DFT results

Within PBE+D3(BJ), a two-dimensional (2D) nanosheet of orthorhombic ReMoS4 (Pmmn, orthorhombic) (2 layers) is found to have a work function φ of 4.37 eV.

The (110) facet of tetragonal AlCuNi (I4mm, tetragonal) (8.2 Å film) was studied in LDA, where its work function φ equals 4.92 eV.

Within GGA-PBE, the (100) surface of WMoN2 (Imm2) (4.3 Å film) is found to have a work function φ of 4.24 eV.

Within GGA-PBE, the (110) surface of Au2PbP2 (Cmcm) (12.7 Å film) is found to have a work function φ of 4.49 eV.